Computed values

We ran PBEsol+DMFT on Sc2Mo2C3 (space group C2/m) and found that its largest lasting moment of a d shell in the paramagnet is 0.061 μB, its largest instantaneous moment of a d shell is 1.728 μB and its mass enhancement of the quasiparticles is 1.062.

We ran r2SCAN on a neutral La vacancy in LaZnAl2Si (space group I4mm) (25-atom cell, from the pure elements) and found that its formation energy is 3.27 eV.

When a neutral vacancy on the Zn sublattice (site 5 of 5) in La$_2$Zn$_7$Ga (space group No. 115) (30-atom supercell, referenced to the pure elements) is calculated with PBEsol, the formation energy is 1.28 eV.

When Mg2Cd3S4Se (space group R3m) is calculated with DD-r²SCANH, the calculated widest gap near the Fermi level is 2.846 eV and the calculated gap between filled and empty levels is 2.846 eV.

When MgScIr$_2$Ga$_2$ (space group No. 164) is calculated with r2SCAN, the lattice constant a is 4.343 Å, the lattice constant c is 5.787 Å, the density is 10.42 g/cm³, the mean distance to the nearest neighbour is 2.625 Å and the shortest distance between two atoms is 2.531 Å.

When HfPt$_4$S$_2$Se$_8$ (space group No. 8) is calculated with HSE06+D3(BJ) (remark: doubtful: it includes the strain energy of another functional's geometry), the formation energy is -0.64 eV per atom.

We ran PBEsol on a substitutional Bi impurity at the vanadium site (site 1 of 3) in HfV$_3$O$_8$ (space group No. 47) (1 in every 9 substituted) and found that its substitution energy is 3.94 eV.

When Ca2Ru3O10 (space group C2/m) is calculated with r2SCAN, the mean distance from Ca to its 9 nearest neighbours is 2.622 Å.

When Ga$_2$SeTe$_2$ (space group No. 9) is calculated with PET-MAD-S 1.6 (machine-learned potential), the formation energy is -0.51 eV per atom.

When Cd2SnSe2S2 (space group P1) is calculated with PET-OMAD-S (machine-learned potential), the shear modulus (Hill average) is 15.17 GPa, the Young's modulus (Hill average) is 38.84 GPa, the highest zone-centre vibration of the computed cell is 323.5 cm⁻¹, the energy of mixing from Cd2SnSe4 and Cd2SnS4 in the I-4 structure is 0.880 meV/atom, the Poisson's ratio (Hill average) is 0.280 and the longitudinal speed of sound in a polycrystal is 3.117 km/s.

When a (110)-oriented slab of FrTlCl$_3$ (~8 Å thick, outermost Cl replaced by F) is calculated with PBEsol, the electron affinity is 3.91 eV.

We ran PBEsol on ordered In$_{0.25}$Ga$_{0.5}$Al$_{0.25}$P$_{0.5}$As$_{0.5}$ (space group No. 42) and found that its volume is 22.7 Å³ per atom.

When Pd$_5$AuAl$_6$ (space group No. 10) is calculated with rMS-RPBEl (remark: doubtful: it includes the strain energy of another functional's geometry), the formation energy is -0.88 eV per atom.

When CaLaRh$_2$Sn$_4$ (space group No. 2) is calculated with N12 (remark: doubtful: it includes the strain energy of another functional's geometry), the energy of mixing from CaRhSn2 and LaRhSn2 in the Cmcm structure is -1.795 meV/atom.

We ran r²SCAN+rVV10 on a (100)-oriented W$_4$Mn surface (space group No. 87) (3.4 Å thick layer) and found that its magnetic moment is 0.64 μB per atom.

When a sheet of TaSnS4 (space group C2/m) (5 layers) is calculated with LDA, the work function is 5.97 eV.

When the (100) surface of MgPtGa3 (space group I4mm) (7.6 Å film) is calculated with r²SCAN+rVV10 (remark: doubtful), the density of states within about 0.2 eV of the Fermi level is 0.324 states/eV per atom.

We ran rev-vdW-DF2 on a neutral Zn vacancy in HfRh2Zn (space group P4/mmm) (32-atom cell) and found that its density of states within about 0.4 eV of the Fermi level is 0.209 states/eV per atom.

We ran r2SCAN on a (101)-oriented HfSb$_2$ surface (space group No. 140) (9.0 Å thick layer) and found that its surface energy is 0.71 J/m².

When a germanium atom occupying a phosphorus lattice site (GeP) in O8P2SrTi (space group C2/c) (1 in every 8 substituted) is calculated with r2SCAN, the net spin moment of the cell is 1 μB and the largest spin moment on one atom is 0.662 μB.

We ran optB88-vdW on LaPtInGa$_2$ (space group No. 129) and found that its density of states within about 0.2 eV of the Fermi level is 0.436 states/eV per atom.

When a neutral Nb antisite on the Ta site (site 3 of 3) in TiTa$_3$Nb$_2$C$_3$ (space group No. 156) (36-atom supercell) is calculated with HSE06, the density of states within about 0.4 eV of the Fermi level is 0.337 states/eV per atom.

We ran SevenNet-0 (machine-learned potential) on Ir$_2$BiO$_6$ (space group No. 162) (remark: not the ground state) and found that its shear modulus (Hill average) is 37.26 GPa, its Young's modulus (Hill average) is 100.5 GPa, its elastic constant C11 is 201.1 GPa, its elastic constant C12 is 127.5 GPa, its elastic constant C13 is 87.44 GPa and its elastic constant C33 is 98.74 GPa.

When Sc$_2$CoAs (space group No. 38) is calculated with PBEsol (remark: without LO-TO splitting), the highest zone-center phonon is 268 cm⁻¹.

We ran r2SCAN on a (010)-oriented ordered Mg$_{0.2}$Cd$_{0.8}$Se surface (space group No. 8) (8.6 Å thick layer) and found that its electron affinity is 4.06 eV.

We ran r2SCAN on a (11$\bar{2}$0)-oriented BaVAsO$_6$ surface (space group No. 149) (7.5 Å thick layer) and found that its calculated band gap is 1.92 eV.

We ran HSE06 on a substitutional Li impurity at the Ge site in Hf$_2$Ge (space group No. 140) (1 in every 8 substituted) and found that its substitution energy is 3.24 eV.

We ran LDA+SOC on the (010) surface of Ga (space group Cmcm) (16.0 Å film) and found that its density of states within about 0.2 eV of the Fermi level is 0.392 states/eV per atom.

When a (110)-oriented MgIr$_4$ surface (space group No. 87) (17.2 Å thick layer) is calculated with PBEsol, the density of states within about 0.2 eV of the Fermi level is 0.788 states/eV per atom.

When a (100)-oriented ordered Cd$_{0.2}$Hg$_{0.8}$S$_{0.4}$Se$_{0.6}$ surface (space group No. 44) (6.4 Å thick layer) is calculated with BEEF-vdW, the ionization energy is 5.68 eV.

When In substituting for Zn in TaNi9Zn2 (space group P4/mmm) (1 in 8) is calculated with PET-OMat-S (machine-learned potential), the substitution energy is 0.32 eV.

We ran r2SCAN on the (11-20) surface of LaCu2InO4 (space group P-3m1) (9.0 Å film) and found that its calculated band gap is 0.82 eV.